Compound & Symmetry & Method & D(E$_{F}$) [per eV per atom] \\
\hline
NiCu3 & P4/mmm & r2SCAN & 0.50 \\
CaMnCoC2 & I-4m2 & r2SCAN & 0.51 \\
cubic AgPdScY & F$\bar{4}$3m, No. 216 & r2SCAN & 0.71 \\
trigonal AlNb$_{3}$V$_{8}$ & P3m1, No. 156 & r2SCAN & 1.11 \\
Tc2O3F3 & R-3 & r2SCAN & 0.35 \\
hexagonal BaMo$_{3}$Se$_{3}$ & P6$_{3}$/m, No. 176 & r2SCAN & 0.35 \\
orthorhombic Ba$_{6}$PPd$_{2}$ & Pnnm, No. 58 & r2SCAN & 0.53 \\
VIr5 & Cmmm & r2SCAN & 0.57 \\
monoclinic Ga$_{8}$IrPd$_{2}$ & C2/m, No. 12 & r2SCAN & 0.31 \\
orthorhombic HfIr$_{3}$Zn$_{2}$ & Cmmm, No. 65 & r2SCAN & 0.19 \\
monoclinic Ni$_{2}$Pt & C2/m, No. 12 & r2SCAN & 1.01 \\
hexagonal AuGeY & P6$_{3}$mc, No. 186 & r2SCAN & 0.13 \\
orthorhombic Al$_{16}$Ca$_{2}$Pt$_{9}$ & Immm, No. 71 & r2SCAN & 0.31 \\
Pt2PdSb & P4/mmm & r2SCAN & 0.90 \\
orthorhombic MoNi$_{2}$Si$_{3}$ & Pmc2$_{1}$, No. 26 & r2SCAN & 0.21 \\
tetragonal FeGe$_{4}$Mn$_{3}$Y$_{2}$ & P$\bar{4}$m2, No. 115 & r2SCAN & 0.48 \\